Calculations on Pb2Sn2SeSTe2 (Pm) with r2SCAN yield a PbSnSTe–PbSnSeTe mixing energy (P21/m endmembers as reference) of 0.876 meV/atom.